Calculated properties

Q: What does PBEsol give for MoNa2Br6 in No. 148?
A: The near-Fermi-level density of states (DOS, window half-width ≈ 0.2 eV) is 0.601 states/eV per atom, the near-E_F spin polarization is 100 % and the largest local spin magnetic moment μ_spin is 1.989 μ_B.

Task: estimate the OFR2 result for ordered VMo0.75W0.25 in No. 69.
Answer: near-Fermi-level density of states (DOS, window half-width ≈ 0.2 eV) 0.940 states/eV per atom

Task: estimate the r2SCAN+SOC result for ZnAu2Pd2 in No. 139.
Answer: near-Fermi-level density of states (DOS, window half-width ≈ 0.2 eV) 0.255 states/eV per atom

Task: estimate the r2SCAN result for Sn2Pt in No. 58.
Answer: near-Fermi-level density of states (DOS, window half-width ≈ 0.2 eV) 0.477 states/eV per atom, Drude ħω_p (rms average over x, y and z) 6.181 eV and direction-averaged ρλ 11.22 10⁻¹⁶ Ω m²

Q: What does rVV10 give for MoTiS3Se in No. 156 (+0.75% uniaxial deformation along [11-20])?
A: The near-Fermi-level density of states (DOS, window half-width ≈ 0.2 eV) is 0.433 states/eV per atom, the energy relative to the unstrained structure is 0.507 meV/atom and the tension-positive uniaxial stress is 1.044 GPa.

Task: estimate the r2SCAN+SOC result for V2CGe in No. 194.
Answer: near-Fermi-level density of states (DOS, window half-width ≈ 0.2 eV) 0.606 states/eV per atom

Q: What does HSE06 give for Zr4CN3 in No. 38 (using the Nb4CN3 cell parameters)?
A: The near-Fermi-level density of states (DOS, window half-width ≈ 0.2 eV) is 0.373 states/eV per atom.

Task: estimate the PBEsol result for MgPt2La2 in No. 71.
Answer: near-Fermi-level density of states (DOS, window half-width ≈ 0.2 eV) 0.677 states/eV per atom, G_H 29.19 GPa, Hill Young's modulus E_H 78.88 GPa, Voigt-Reuss-Hill Poisson ratio ν_VRH 0.351, polycrystalline longitudinal sound velocity 3.573 km/s and shear sound speed (polycrystalline) 1.712 km/s